First-principles data

(100) SrTeF$_{6}$ surface in #12, 13.4 Å film by GGA-PBEsol -> ionization potential 7.17 eV
RhPoAt in #12, 2D slab, 1 layer by N12-SX -> ionization potential 4.74 eV
ScSeS in P-1, (100) surface, 11.2 Å film by r²SCAN -> ionization potential 4.79 eV
(100) Na$_{2}$CdGeO$_{4}$ surface in #82, 10.3 Å film by HSE -> ionization potential 7.16 eV
(110) KBaSb surface in #216, 17.3 Å film by HSE -> ionization potential 3.34 eV
(110) ZnPo surface in #216, 20.0 Å film by HISS -> ionization potential 5.33 eV
(100) InAlPAs surface in #31, 6.1 Å film by r²SCAN -> ionization potential 5.63 eV
CaThI$_{6}$ in #12, 2D slab, 2 layers by HISS+SOC -> ionization potential 7.25 eV